Computed values

compound & case & theory & remark & result \\
\hline
first transition state in the aqueous cleavage of the Si-O bond of Si(CH3)F2-OSiH3 (a cluster model of a low-k organosilicate) by water & 3 further explicit waters, in pure water, associative path; at this point: Si-O forms & ωB97M-V/SMD//B3LYP-D4 & - & bond order (Wiberg) of the Si–O linkage to the departing fragment 0.73; central Si atomic charge (IAO) 1.90 e; leaving O atom charge (IAO) -1.01 e; WBI of the forming Si–O bond 0.20 \\
the reaction Ni(CH2CHCH2)2(g) + 12 N2O(g) → Ni(s) + 6 CO2(g) + 5 H2(g) + 12 N2(g) & - & optB88-vdW//rev-vdW-DF2 & this method missed its lab check, putting depositions too far uphill & electronic energy of reaction -29.00 eV; reaction Gibbs energy at 200 °C with all gaseous species at partial pressures of 1 bar -36.77 eV; reaction Gibbs energy at 300 °C with all gaseous species at partial pressures of 1 bar -38.11 eV; reaction Gibbs energy at 400 °C with all gaseous species at partial pressures of 1 bar -39.49 eV \\
Be/Sn co-doped zinc-blende AlN (4.17% Be and 4.17% Sn, as fractions of cation sites) & zero stress, one Al44Be2Sn2N48 special quasirandom structure (SQS) & r²SCAN+rVV10 & not checked against measurements & relative energy (wurtzite phase = 0) 53.1 meV per formula unit \\
rutile TiO2 & Ru_Ti, net spin moment: 2 μB for charge 0, 1 μB for charge -1 & r2SCAN & depends on the cell's size; from an extrapolated curve; such barriers missed their lab check, and real ones can be far lower & Eb,n (classical, CC diagram, q = 0 before capture) 0.01 eV \\
an NbOI2-type monolayer of NbOClBr (Cl and Br on alternate bridges, with the metals paired across Cl) & in a form with the cell's two metals shifted opposite ways, on its own relaxed lattice & r2SCAN & not checked against measurements & relative energy vs. the polar state 5.6 meV per 8-atom cell \\
(V_O + N) near the interface of amorphous Al2O3 with overlying orthorhombic Hf0.5Zr0.5O2(100) & 0.0 angstroms inside the Al2O3 (amorphous) from interface 1 & HSE06 & one site in one model & net magnetic moment (spin only) in charge state +3 0.00 Bohr magnetons; length of the shortest bond formed by the N atom, with O, charge state +3 1.436 angstrom; IAO charge on the nitrogen atom (q = +3) -0.17 e \\
amorphous In-Ga-Zn-O (In:Ga:Zn = 1:2:1) & O atom (bonded to 2 Ga and 1 Zn; to 3 Ga without the defect; 3.90 Å from the defect) at an O vacancy with one H 2.4 Å away (charge -1; as H on metal; the missing O was bonded to 3 Ga; the metals nearest to the vacant site are Ga at 1.4 Å, Zn at 2.0 Å, Ga at 2.3 Å, Zn at 3.0 Å and Ga at 3.2 Å) & LAK on r²SCAN geometries & such values missed their lab check; a learned potential made the glass; metals trap two of the electrons, and in HSE06 such forms are almost never as stable as charge +1 & ¹⁷O quadrupole coupling constant (C_Q) 4.16 MHz \\
m-HfO2 & (C_O–La_Hf) defect complex, O site, CN = 4 (Hf), d_avg = 2.20 Å, M = 0 μB (q = -1), 1 μB (q = -2), metastable at q = -1 & r²SCAN + one-dimensional multiphonon theory with HSE06 coupling & a lower electronic state was found; the host also self-traps holes; other routes probably dominate; depends on where the coupling is taken; such values missed their lab check badly, and real capture can be far faster & direct non-radiative multiphonon capture cross-section for holes at room temperature, defect initially in charge state -2 2.4e-18 cm² \\